LiCe2RuO6 (space group C2/m, No. 12) by PBEsol -> average Ce-site bond length (5 nearest neighbors) 2.288 Å